Computed values

C2HfTi (space group R-3m, #166) | DFT (PBEsol) (remark: without LO-TO splitting) | ω_max(Γ): 706 1/cm